Simulation summary

With r²SCAN, we obtain for PbZnSeTe [#10] a density of 7.528 g/cm³, a mean distance to the nearest neighbour of 2.851 Å, a lattice constant a of 7.191 Å, a lattice constant b of 4.206 Å, a lattice constant c of 7.357 Å and a β of the conventional cell of 108.2 °.
With GGA-PBEsol, we obtain for Ta2Hf5 [C2/m] a volume of 20.3 Å³ per atom.